Simulation summary

formula, symmetry, case, theory, remark, ΔEf [eV atom⁻¹], experiment
L10 NiFe, P4/mmm, -, DFT-PBEsol, -, -0.05, -
ordered Ge₀.₃Si₀.₇, R3m, -, DFT-PBE, -, 0.02, -
ordered CdS₀.₁Se₀.₉, Cm, -, DFT-r2SCAN, doubtful: it includes the strain energy of another functional's geometry, -0.76, -
CaVS₃, P4mm, FM state, DFT-PBEsol, doubtful: it includes the strain energy of another functional's geometry, -1.14, -
NbSe₂, -, 2D slab, AM05, -, -0.88, -
ordered Zr₀.₅Hf₀.₅WSi₂, Pm, -, DFT-PBEsol, -, -0.41, -
Ta2O5, Pmmn, -, MACE-MPA-0+D3(BJ) (machine-learned potential), -, -3.02, "Ta2O5 (phase not stated): formation enthalpy -2099.6 kJ/mol, or -3.1087 eV/atom"
ordered In₀.₅Ga₀.₅P, P3m1, -, r2SCAN+rVV10, doubtful: it includes the strain energy of another functional's geometry, -0.38, -
YCuZn, Imm2, -, PET-OMat-S (machine-learned potential), -, -0.34, -
Lu₂Pd₂Si, P4/mbm, -, PET-OMat-S (machine-learned potential), -, -0.79, -
Ba₂TiSnO₆, P4/mmm, -, LAK, doubtful: it includes the strain energy of another functional's geometry, -2.97, -
PdNi, C2/m, -, DFT-PBEsol, -, 0.04, -